Computed values

- BiNi2O6 (space group P-31m): r2SCAN, harmonic lowest zone-center optical phonon frequency from r2SCAN (imaginary modes shown as negative) 142 cm-1, ω$_{max}$(Γ) (r2SCAN, no LO-TO splitting) 633 cm-1, lowest cell-doubling phonon frequency (r2SCAN, negative if imaginary) -113 cm-1, most negative vibrational frequency with the r2SCAN meta-GGA (0 if all frequencies are real) -113 cm-1, highest r2SCAN phonon frequency 633 cm-1
- Bi$_2$SeS$_2$ (space group P321, No. 150): rev-vdW-DF2 ρ 6.57 g/cc, E$_{compound}$ − E$_{competing}$ phases 24 meV atom⁻¹
- CsRh$_{10}$Al$_8$Te$_2$ (space group P4/mmm, No. 123): PBEsol specific surface energy of the easiest face in its most favourable termination 0.22 J/m2, work function of the most stable termination of the lowest-energy surface 1.32 eV
- CsC5 (space group C2/c), (10-1) surface: r2SCAN+rVV10 surface energy 0.26 J/m2
- KS$_9$ (space group C2/c, No. 15): r2SCAN+rVV10 ρ 1.99 g/cc, E$_{compound}$ − E$_{competing}$ phases 28 meV atom⁻¹, cohesive energy 3.09 eV/atom
- Ru$_2$TiGe (space group P4/mmm, No. 123): HSE06 magnetic moment per atom 0.00 Bohr magnetons per atom
- Sr$_2$Ce$_2$O$_5$ (space group Pbam, No. 55): r2SCAN compression modulus 101 GPa
- CaTi$_2$O$_5$ (space group P1, No. 1): HSE06 formation enthalpy -3.22 eV/atom
- Cs$_4$Te$_3$Se (space group Pbam, No. 55): r2SCAN+rVV10 modulus of elasticity in shear 10 GPa, Young's modulus of elasticity 25 GPa
- Sc$_4$CO$_3$ (space group C2/m, No. 12): r2SCAN specific surface energy of the easiest face in its most favourable termination 1.30 J/m2, work function of the most stable termination of the lowest-energy surface 2.27 eV
- PbLu$_{15}$W$_7$TcO$_{48}$ (space group P1, No. 1): HSEsol formation enthalpy -3.01 eV/atom
- Rb$_4$Lu$_2$MgHfO$_8$ (space group Pmma, No. 51): r2SCAN+rVV10 ρ 6.95 g/cc, E$_{compound}$ − E$_{competing}$ phases 52 meV atom⁻¹, cohesive energy 5.59 eV/atom
- CsYCdS$_3$ (space group Cmcm, No. 63): r2SCAN+rVV10 formation enthalpy -1.70 eV/atom
- BeSiP$_2$ (120) surface (space group Pna2$_1$, No. 33): r2SCAN+rVV10 valence band maximum below the vacuum level 5.53 eV
- BaBe$_2$N$_2$ (space group I4/mcm, No. 140): r2SCAN+rVV10 formation enthalpy -1.19 eV/atom
- Ni$_9$V$_2$O$_{12}$ (space group C2/m, No. 12): r2SCAN+U modulus of elasticity in shear 101 GPa, Young's modulus of elasticity 257 GPa
- ZrNi$_4$Cu (space group F$\bar{4}$3m, No. 216): r2SCAN spin polarization of the current (negative for minority spin) 0.00 %, minimum plasma frequency over all directions 3.81 eV, largest plasma energy ħω_p along any direction 3.81 eV, bulk resistivity times mean free path, ρ$_{0λ}$ 11.9 10⁻¹⁶ Ω m², resistivity × electron MFP, best axis 11.9 10⁻¹⁶ Ω m², ρλ figure of merit along the least favorable axis 11.9 10⁻¹⁶ Ω m²
- Sr2AlO3I (space group P4/nmm): r2SCAN+rVV10 formation enthalpy -2.97 eV/atom
- RbHf$_2$S$_4$ (space group P2$_1$/m, No. 11): r2SCAN ρ 5.11 g/cc, E$_{compound}$ − E$_{competing}$ phases -32 meV atom⁻¹, cohesive energy 5.45 eV/atom, DOS at E$_F$ 0.32 per eV per atom
- KPtBi (space group Cmcm, No. 63): r2SCAN+rVV10 formation enthalpy -0.34 eV/atom
- KBiTe$_2$ (space group R$\bar{3}$m, No. 166): r2SCAN formation enthalpy -0.74 eV/atom
- V$_2$B$_5$ (space group C2/m, No. 12): RPA on RPBE's orbitals, for r2SCAN's lowest face γ$_{RPA}$ 1.95 J/m2
- PtHf$_7$V$_8$W$_4$O$_{48}$ (space group P1, No. 1): r2SCAN ρ 4.81 g/cc, E$_{compound}$ − E$_{competing}$ phases 23 meV atom⁻¹
- Bi$_3$Co$_3$O$_{11}$ (space group Pn$\bar{3}$, No. 201): r2SCAN ρ 9.05 g/cc, E$_{compound}$ − E$_{competing}$ phases -10 meV atom⁻¹, cohesive energy 4.26 eV/atom, DOS at E$_F$ 0.18 per eV per atom
- Tl2HfF6 (space group C2/m): r2SCAN V/N 19.3 Å^3/atom
- Ag$_7$Au$_2$ (space group P$\bar{3}$1m, No. 162): r2SCAN modulus of elasticity in shear 29 GPa, Young's modulus of elasticity 81 GPa
- CsHg$_2$ (101) surface (space group Imma, No. 74): r2SCAN ΔE$_{ads}$ of undissociated H$_2$O at the r²SCAN level -0.48 eV
- ZrN (space group P63/mmc): PBEsol ρ 7.41 g/cc, E$_{compound}$ − E$_{competing}$ phases -100 meV atom⁻¹, DOS at E$_F$ 0.13 per eV per atom [measured: ZrN (Fm-3m): density = 7.35 g/cm³ (theoretical full density)]
- ScCo$_4$Si$_2$ (space group P4$_2$/mnm, No. 136): r2SCAN E$_{compound}$ − E$_{competing}$ phases 61 meV atom⁻¹, DOS at E$_F$ 0.66 per eV per atom
- Ga2AlSe2S2 (space group P-3m1): r2SCAN+rVV10 formation enthalpy -0.87 eV/atom
- MgWN$_2$ (111) surface (space group P2$_1$/m, No. 11): r2SCAN+rVV10 surface energy 1.60 J/m2
- Ag$_{23}$Hg(AsO$_4$)$_7$(SO$_4$) (space group C2, No. 5): HSE06 magnetic moment per atom 0.00 Bohr magnetons per atom